Computed values

Q: What does HSE12s give for the (100) facet of FeIr₂ in C2/m, No. 12 (9.3 Å thick layer) (remark: not the ground state)?
A: The density of electronic states g(E) within roughly 0.2 eV on either side of the Fermi level is 0.421 states/eV per atom, the spin polarisation of the electronic states near the Fermi level is 7.80 % and the max. atomic spin moment ms is 3.795 μB.

Task: estimate the DFT-r2SCAN result for the (11-20) facet of MoN₄TaW₂ in P-6m2, No. 187 (5.7 Å thick layer).
Answer: density of electronic states g(E) within roughly 0.2 eV on either side of the Fermi level 0.456 states/eV per atom

Task: estimate the DFT-PBEsol result for NbMo4 in I4/m.
Answer: density of electronic states g(E) within roughly 0.2 eV on either side of the Fermi level 0.529 states/eV per atom

Q: What does DFT-r2SCAN give for a (001) thin film of AgCu₈Pt₃ (parent-cubic {111} orientation, thickness of about 13 Å, with replacement of the outermost copper by cobalt) (remark: doubtful: the cells may differ in a second way, such as a distortion that only some of them made, so their differences needn't come from the stated change)?
A: The density of electronic states g(E) within roughly 0.2 eV on either side of the Fermi level is 0.512 states/eV per atom.

Task: estimate the AM05 result for the (10-10) facet of Mg₂Pd₃Sn in P-3m1, No. 164 (11.7 Å thick layer).
Answer: density of electronic states g(E) within roughly 0.2 eV on either side of the Fermi level 0.369 states/eV per atom

Task: estimate the DFT-PBEsol result for a (100) thin film of Au₂PdSn₆ (thickness t ≈ 10 Å (ordered-cell indices), Ge substitution at the outermost Sn sites) (remark: doubtful).
Answer: density of electronic states g(E) within roughly 0.2 eV on either side of the Fermi level 0.566 states/eV per atom

Task: estimate the DFT-r2SCAN result for CaFePN in P4/nmm.
Answer: density of electronic states g(E) within roughly 0.2 eV on either side of the Fermi level 0.274 states/eV per atom, modulus of rigidity (Hill average) 88.55 GPa, E_Hill 221.3 GPa, elastic constant C11 238.0 GPa, elastic constant C12 107.1 GPa and elastic constant C13 86.03 GPa

Q: What does DFT (LDA) give for CaMgYZn in P4mm, No. 99?
A: The density of electronic states g(E) within roughly 0.2 eV on either side of the Fermi level is 0.898 states/eV per atom and the mean magnitude of the group velocity on the Fermi surface is 2.753 10⁵ m/s.

Q: What does r²SCAN+SOC give for the (001) facet of Cu₃In₂Pd₄ in C2/m, No. 12 (15.9 Å thick layer)?
A: The density of electronic states g(E) within roughly 0.2 eV on either side of the Fermi level is 0.318 states/eV per atom.

Task: estimate the DFT (LDA) result for a (001) thin film of RhTi (about 8 Å thick, with iridium in place of the outermost rhodium).
Answer: density of electronic states g(E) within roughly 0.2 eV on either side of the Fermi level 0.805 states/eV per atom

Q: What does DFT-HSE06 give for the (0001) surface of Mg6Rh2Pd in P-3m1 (16.9 Å film)?
A: The density of electronic states g(E) within roughly 0.2 eV on either side of the Fermi level is 0.251 states/eV per atom.

Q: What does DFT-r2SCAN give for Mo₂N in Pmmn, No. 59?
A: The density of electronic states g(E) within roughly 0.2 eV on either side of the Fermi level is 0.343 states/eV per atom.

Task: estimate the DFT-r2SCAN result for a (100) film of HfPt2Cu (about 8 Å thick ({110} on the underlying tetragonal axes), with Ag for the outermost Cu).
Answer: density of electronic states g(E) within roughly 0.2 eV on either side of the Fermi level 0.733 states/eV per atom

Q: What does HISS give for the (110) facet of Mo₂V₉ in C2/m, No. 12 (11.9 Å thick layer)?
A: The density of electronic states g(E) within roughly 0.2 eV on either side of the Fermi level is 0.848 states/eV per atom.

Task: estimate the DFT-r2SCAN result for the (100) facet of NiPtTiZn in I-4m2, No. 119 (3.8 Å thick layer) (remark: doubtful).
Answer: density of electronic states g(E) within roughly 0.2 eV on either side of the Fermi level 0.414 states/eV per atom

Task: estimate the r²SCAN+D3(BJ)-ATM+SOC result for the (100) facet of LaMgPdSi₂ in I-4m2, No. 119 (10.4 Å thick layer).
Answer: density of electronic states g(E) within roughly 0.2 eV on either side of the Fermi level 0.370 states/eV per atom